## C21H14BrClN2 (space group P-1)
r2SCAN+rVV10 results
cell volume per atom: 10.5 Å3/atom

## NpLaNa2S4 (space group P2/m)
r2SCAN results
cell volume per atom: 24.9 Å3/atom

## AgCo2S4 (space group Fd-3m)
r2SCAN results
cell volume per atom: 16.3 Å3/atom

## CoB2S4O16 (space group P21/c)
r2SCAN+U results
cell volume per atom: 11.8 Å3/atom

## NpK3S4 (space group P2/c)
r2SCAN+rVV10 results
cell volume per atom: 28.0 Å3/atom

## MnPb2SrBr8 (space group P2/m)
r2SCAN+U+rVV10 results
cell volume per atom: 33.6 Å3/atom

## GaBi3O6 (space group P21/c)
r2SCAN results
cell volume per atom: 13.9 Å3/atom

## Y4AsPSe2 (space group P2/m)
r2SCAN results
cell volume per atom: 23.9 Å3/atom